Simulation summary

Crystal & Space group & Method & Net moment [μB per atom] \\
\hline
BaIr2H7 & Cmmm & PBEsol & 0.0 \\
SrIrGe$_3$ & I4mm & r2SCAN & 0.0 \\
NaLuS$_2$ (sodium lutetium sulfide) & R$\bar{3}$m & HSE06 & 0.0 \\
Cu$_5$Zn$_4$Ga & P4/nmm & r2SCAN & 0.0 \\